Q: What does LDA give for an ultrathin sheet of Hf₃TaSe₈ (#12) (2L)?
A: The work function is 5.38 eV.

Q: What does PBE give for an ultrathin sheet of TiSSe (remark: doubtful)?
A: The work function is 5.34 eV.

Task: estimate the LDA result for an ultrathin sheet of MoPI (#186) (4L) (remark: doubtful).
Answer: work function 5.38 eV

Task: estimate the revPBE result for the (110) facet of MoGeSi (#107) (film thickness 11.5 Å).
Answer: work function 4.15 eV

Q: What does PBEsol give for the (001) facet of VW₂Si₆ (#71) (film thickness 19.0 Å)?
A: The work function is 4.91 eV.

Task: estimate the LDA result for an ultrathin sheet of MoReS₄ (#8) (2L).
Answer: work function 4.68 eV

As measured, the (110) surface of TiC (Fm-3m) has a work function of 3.7 eV ((110) face).
Task: estimate the vdW-DF result for the (110) facet of rock-salt titanium(IV) carbide (#225) (film thickness 19.9 Å).
Answer: work function 3.77 eV

Task: estimate the PBE+D3(BJ) result for an ultrathin sheet of MoSeTe (#11) (2L).
Answer: work function 4.64 eV

Q: What does PBE give for the (110) facet of TiNbSi₄ (#22) (film thickness 6.2 Å)?
A: The work function is 4.16 eV.

Q: What does optB86b-vdW give for a (001)-oriented film of moly disilicide (thickness: approx. 8 Å)?
A: The work function is 4.60 eV.

Q: What does PBE give for the (100) surface of Cu3Al4 (C2/m) (4.3 Å film)?
A: The work function is 4.31 eV.

Q: What does PBE give for the (100) facet of CoNiSi₄ (#12) (film thickness 6.2 Å)?
A: The work function is 4.98 eV.

Q: What does PBE give for the (112̄0) facet of NaCrSSe (#160) (film thickness 3.7 Å)?
A: The work function is 4.03 eV.

Q: What does r2SCAN+SOC give for the (111) surface of TiGa3 (Pm-3m) (11.4 Å film)?
A: The work function is 4.32 eV.

Q: What does rev-vdW-DF2 give for the (112̄0) facet of delafossite PtCoO₂ (film thickness 8.6 Å)?
A: The work function is 4.94 eV.

Task: estimate the r2SCAN result for the (110) facet of ScGaAl₂P₄ (#123) (film thickness 12.9 Å).
Answer: work function 4.63 eV